Computed values

r2SCAN molecular dynamics gives the recoil ejection of Br from the surface of (2×1)-reconstructed Si(100) surface with one H per dimer atom, of which 3.4 per nm² are then replaced with Br (single trajectory, topmost Br bonded to 1 surface Si atom and given 5.018 eV of kinetic energy along the outward normal, 1.18 nm² supercell, T = 0 K) a rise in potential energy 16.19 fs into the simulation of 0.78 eV, a rise in potential energy 31.59 fs into the simulation of 1.63 eV, a rise in potential energy 53.59 fs into the simulation of 2.69 eV, a rise in potential energy 77.79 fs into the simulation of 3.50 eV and a rise in potential energy 110.79 fs into the simulation of 3.88 eV.

r2SCAN molecular dynamics gives the recoil ejection of H from the surface of rearranged form of amorphous Si3N4 with F and NH (kick along the outward normal to the H atom, which has 1 H-N bond to the surface and is outermost, 1.16 nm² cell at 0 K, one trajectory after a recoil of 5.804 eV) (remark: a learned potential made the glass) a rise in potential energy 1.71 fs into the simulation of 1.81 eV, a rise in potential energy 4 fs into the simulation of 3.98 eV, a rise in potential energy 9.06 fs into the simulation of 5.05 eV, a rise in potential energy 15.49 fs into the simulation of 5.09 eV and a rise in potential energy 22.61 fs into the simulation of 5.07 eV.

r2SCAN molecular dynamics predicts that one impact of a neutral 8 eV He atom on bare W(100) (incident along the normal, on a line that passes 1.46 Å from W at the top and 1.59 Å from W at the top, slab at 0 K, depths below the host's highest atom, negative above it) (remark: one trajectory, not a mean) has a rise in potential energy 95.2 fs into the simulation of 0.47 eV.

r2SCAN molecular dynamics predicts that the recoil ejection of HfF from the surface of initially bare monoclinic HfO2(-111), then modified (O replaced by 2 F: 5.3 per nm²) (kick along the outward normal to the group HfF as a whole, which has 3 Hf-O and 4 Hf-F bonds to the surface and whose Hf lies 1.86 Å below the highest atom, 1.31 nm² cell at 0 K, one trajectory after a recoil of 20.54 eV) (remark: may be off, as the trajectory didn't conserve energy well) has a rise in potential energy 13.13 fs into the simulation of 1.04 eV, a rise in potential energy 23.66 fs into the simulation of 2.33 eV, a rise in potential energy 37.04 fs into the simulation of 4.62 eV, a rise in potential energy 51.36 fs into the simulation of 6.89 eV, a rise in potential energy 68.49 fs into the simulation of 8.14 eV and a rise in potential energy 88.5 fs into the simulation of 9.56 eV.